Calculated properties

TiVF6 (I4/mmm) | DFT-r2SCAN | ρ: 2.980 g/cm^3 | average distance from each atom to its closest neighbor: 1.911 Å | a-axis length: 5.513 Å | lattice constant c: 7.804 Å | average nearest-neighbor distance at the 6-coordinate Ti site: 1.898 Å
Au2In2Sb (P3m1), at 3 GPa | WC | theoretical bandgap energy: 0.00 eV
tetragonal RuPt3Al4 (P4/mmm, No. 123) | BLYP | theoretical bandgap energy: 0.00 eV
β-tetrathiafulvalene (C6H4S4), at p = 1 GPa | r2SCAN+D3(BJ) | longest C bond length in the first coordination shell: 1.352 Å | volume change: -6.655 %
tetragonal CsK2AsO4 (I-42m, No. 121) | DFT-r2SCAN | V/N: 20.2 Å³ per atom
triclinic C10H16O5 (P1, No. 1), at p = 1 GPa | DFT (LDA) | theoretical bandgap energy: 5.25 eV
trigonal RbNiO6I (P312, No. 149), at p = 4.5 GPa | PBEsol+U | harmonic mean of the directional hole effective masses: 3.902 m₀
tetragonal TiAg5 (P4/mmm, No. 123) | EAM (force field) (remark: without LO-TO splitting) | highest-frequency Γ mode without LO–TO splitting: 223 1/cm
monoclinic Li2Ga2S3Te (C2, No. 5) | PBEsol+D3(BJ) | theoretical bandgap energy: 2.54 eV
monoclinic KNaZn3O4 (Cm, No. 8), +2.25% biaxial strain in (001), no Poisson relaxation | DFT-PBEsol | electron band mass: 0.24 m₀
orthorhombic Hf2BiSb3 (Fmm2, No. 42) | DFT-HSE06 | DOS within ~0.2 eV of EF: 0.147 states/eV per atom
rhombohedral NaBrF2 (R-3m, No. 166), at p = 15 GPa | PBEsol+D3 (remark: doubtful: the gap is so narrow that the bands may be inverted) | electron band mass: 0.71 m₀
Sn2Ge3Se2Te3 (Imm2) | PET-OMat-S (machine-learned potential) | frequency of the lowest Γ-point optical mode (negative values denote imaginary frequencies): -105.3 1/cm
FeCo2B (Pnma) | PBEsol+DMFT | maximum dynamically screened moment of a d shell in the paramagnetic state: 1.563 μB | maximum instantaneous local moment of a d shell: 2.232 μB | quasiparticle mass enhancement: 2.471
cubic LaAu7O12 (Im-3, No. 204) | DFT-r2SCAN | DOS within ~0.4 eV of EF: 0.277 states/eV per atom
cubic MnGa4 (Im-3m, No. 229) | DFT (LDA) (remark: not the ground state) | V/N: 16.3 Å³ per atom
tetragonal Co2PtNi2Al5 (I4mm, No. 107) | DFT-r2SCAN | V/N: 12.2 Å³ per atom
orthorhombic Hf2ZrNi4Si4 (Immm, No. 71), -1% uniaxial strain parallel to [001] | DFT-r2SCAN | a-axis length: 3.840 Å | b: 6.370 Å | lattice constant c: 12.46 Å | ρ: 8.665 g/cm^3 | average distance from each atom to its closest neighbor: 2.432 Å | shortest Ni nearest-neighbour distance: 2.312 Å
tetragonal HfTiNbSn (P4mm, No. 99) | DFT-PBEsol | DOS within ~0.2 eV of EF: 0.710 states/eV per atom | average Fermi velocity: 3.728 10⁵ m/s | VRH shear modulus G: 54.08 GPa | modulus of elasticity (Hill average): 142.4 GPa | stiffness matrix element C11: 175.6 GPa | stiffness matrix element C12: 117.1 GPa
hexagonal LuAgSi (P-62m, No. 189), sheared by +1.12% between the [1-100] and [11-20] axes | MACE-MPA-0 (machine-learned potential) | strain energy: 0.420 meV per atom | shear stress component: 0.627 GPa
monoclinic Sn2HfF8 (C2/m, No. 12) | DFT (LDA) | harmonic mean of the directional hole effective masses: 1.060 m₀
tetragonal Na2AlH5 (P4/mmm, No. 123) | DFT-HSE06 | strong-absorption edge at α = 10 × 10⁴ cm⁻¹: 5.937 eV | reflectivity R(λ = 589 nm): 6.590 % | optical constant n at 589 nm: 1.691 | optical constant k at λ = 589 nm: 0.000 | optical constant n at 193 nm: 2.321 | optical constant k at λ = 193 nm: 0.575
monoclinic AgSnBi (Cm, No. 8) | DFT-HSE06 (remark: doubtful: it includes the strain energy of another functional's geometry) | heat of formation: 0.09 eV per atom
Al6VCrMn8 (I4/mmm) | DFT-PBEsol (remark: doubtful; without LO-TO splitting) | highest-frequency Γ mode without LO–TO splitting: 377 1/cm
tetragonal BaRu2SiP (I4mm, No. 107) | DFT (LDA) | heat of formation: -0.83 eV per atom
InPbGaF6 (P312) | SCAN+rVV10 | strong-absorption edge at α = 10 × 10⁴ cm⁻¹: 3.727 eV | reflectivity R(λ = 589 nm): 8.078 % | optical constant n at 589 nm: 1.794 | optical constant k at λ = 589 nm: 0.000 | optical constant n at 193 nm: 1.484 | optical constant k at λ = 193 nm: 0.565
InGa3PNBi2 (Pmm2) | revTPSS (remark: doubtful: it includes the strain energy of another functional's geometry) | heat of formation: 0.01 eV per atom
YAg2Al2 (I4/mmm) | DFT-r2SCAN (remark: doubtful: the k-mesh, or the interpolation on it, may be too coarse) | a-axis length: 4.192 Å | lattice constant c: 11.38 Å
tetragonal K2MnCl4Br2 (I4/mmm, No. 139) | DFT-PBEsol | largest single-site spin moment (m_max): 2.877 μB | magnetocrystalline anisotropy energy (MAE, easy axis positive): -0.043 meV per atom | volumetric magnetocrystalline anisotropy Kmc (positive for easy axis, negative for easy plane): -0.265 MJ/m³ | mL (most magnetic element): -0.005 μB
Ta2TiSi2C5 (P3m1), at 15 GPa | SevenNet-0 (machine-learned potential) | V/N: 11.6 Å³ per atom
orthorhombic VMoB3 (Amm2, No. 38), ordering with Amm2 symmetry, 39% of pairs unlike | MACE-MPA-0 (machine-learned potential) | V/N: 8.9 Å³ per atom
monoclinic Pd2CoSn4 (C2/m, No. 12) | DFT-r2SCAN | average nearest-neighbor distance at the 8-coordinate Co site: 2.664 Å